First-principles data

Compound  Case  Theory  Remark  Result
a (110) superlattice of rutile TiO2 and SiO2  1 and 1 cation planes in turn, stress-free, space group Pmm2  r2SCAN+rVV10  not checked against measurements  average distance from Ti to its bonded neighbors 1.903 Å; minimum bond length around Ti 1.858 Å; effective coordination number of Ti 5.8; max. Ti displacement from ideal site 0.10 Å; average distance from Si to its bonded neighbors 1.827 Å; minimum bond length around Si 1.794 Å
rutile TiO2 with 1 La for Ti and 1 Sb for Ti in 8 formula units  lowest arrangement found, stress-free, space group C2  r2SCAN+rVV10  not checked against measurements; the rutile cell is partly reconstructed; functionals give different forms of the rutile cell  average distance from Ti to its bonded neighbors 1.912 Å; minimum bond length around Ti 1.775 Å; effective coordination number of Ti 5; max. Ti displacement from ideal site 0.48 Å; average distance from Sb to its bonded neighbors 2.004 Å; minimum bond length around Sb 1.982 Å
rutile-structured TiO2  (101) thin film, in-plane strain 25% of that for lattice matching to RuO2, film space group P21/c  r2SCAN+rVV10  not checked against measurements  average distance from Ti to its bonded neighbors 1.952 Å; minimum bond length around Ti 1.944 Å; effective coordination number of Ti 6; max. Ti displacement from ideal site 0.00 Å; max. O displacement from ideal site 0.01 Å
rutile TiO2 with 1 Dy for Ti and 1 interstitial H in 8 formula units  lowest arrangement found, stress-free, space group P1  r2SCAN+rVV10  not checked against measurements  average distance from Ti to its bonded neighbors 1.936 Å; minimum bond length around Ti 1.843 Å; effective coordination number of Ti 5.4; max. Ti displacement from ideal site 0.28 Å; average distance from Dy to its bonded neighbors 2.209 Å; minimum bond length around Dy 2.176 Å
rutile cell of 8 TiO2 formula units with 1 Ti replaced with Sc and 1 H inserted interstitially  lowest-energy configuration found, zero stress, space group P1  r2SCAN+rVV10  not checked against measurements  average distance from Ti to its bonded neighbors 1.946 Å; minimum bond length around Ti 1.832 Å; effective coordination number of Ti 5.6; max. Ti displacement from ideal site 0.21 Å; average distance from Sc to its bonded neighbors 2.082 Å; minimum bond length around Sc 2.065 Å
Ba/F co-substituted anatase TiO2 with 1 Ba on the Ti sublattice and 2 F on the O sublattice per 8 f.u.  minimum-energy configuration among those examined, no residual stress, sp. gr. P-42m  r2SCAN+rVV10  not checked against measurements  average distance from Ti to its bonded neighbors 1.925 Å; effective coordination number of Ti 5.7; average distance from Ba to its bonded neighbors 2.594 Å; effective coordination number of Ba 6
Sc/F co-substituted anatase TiO2 with 1 Sc on the Ti sublattice and 1 F on the O sublattice per 16 f.u.  lowest-energy configuration found, zero stress, space group Pmm2  r2SCAN+rVV10  not checked against measurements  average distance from Ti to its bonded neighbors 1.942 Å; effective coordination number of Ti 5.9; average distance from Sc to its bonded neighbors 2.070 Å; effective coordination number of Sc 5.9
anatase TiO2 with 1 Gd for Ti and 1 F for O in 8 formula units  lowest arrangement found, stress-free, space group Cm  r2SCAN+rVV10  not checked against measurements  average distance from Ti to its bonded neighbors 1.937 Å; minimum bond length around Ti 1.845 Å; effective coordination number of Ti 5.8; max. Ti displacement from ideal site 0.30 Å; average distance from Gd to its bonded neighbors 2.247 Å; minimum bond length around Gd 2.154 Å
(100) 180° domain wall in tetragonal BaTiO3  out-of-plane-polarized, biaxial in-plane strain ε_∥ = -2.5%  r2SCAN+rVV10  -  average titanium bond length within a domain 1.920 Å; average barium bond length within a domain 2.827 Å; l_av(Ti), domain wall 2.003 Å; l_av(Ba), domain wall 2.827 Å; d_mean(Ba) at the domain-wall-motion transition state 2.825 Å; d_mean(Ti) at the domain-wall-motion transition state 1.993 Å
Sc/Cl co-substituted anatase TiO2 with 2 Sc on the Ti sublattice and 2 Cl on the O sublattice per 8 f.u.  lowest-energy configuration found, zero stress, space group P1  r2SCAN+rVV10  not checked against measurements  average distance from Ti to its bonded neighbors 1.918 Å; effective coordination number of Ti 5.3; average distance from Sc to its bonded neighbors 2.028 Å; effective coordination number of Sc 4.1
superlattice built from repeated rutile TiO2/GeO2 (100) bilayers  fully relaxed P2/m cell, repeat of 3 + 1 cation layers  r2SCAN+rVV10  not checked against measurements  average distance from Ti to its bonded neighbors 1.949 Å; minimum bond length around Ti 1.924 Å; effective coordination number of Ti 6; max. Ti displacement from ideal site 0.04 Å; average distance from Ge to its bonded neighbors 1.903 Å; minimum bond length around Ge 1.894 Å
anatase cell of 8 TiO2 units with 1 of its titanium atoms replaced by tin  film orientation: (101), biaxial strain: 0%, SG: P-42m  r2SCAN+rVV10  not checked against measurements  average distance from Ti to its bonded neighbors 1.949 Å; minimum bond length around Ti 1.904 Å; effective coordination number of Ti 5.9; max. Ti displacement from ideal site 0.07 Å; average distance from Sn to its bonded neighbors 2.032 Å; minimum bond length around Sn 2.014 Å